{"formula": "Ta2WCN2", "sg": "P3m1", "case": "neutral Ta-on-W antisite, 24-atom cell, from the pure elements", "xc": "HSE06", "remark": "doubtful: it includes the strain energy of another functional's geometry", "formation energy [eV]": -1.0}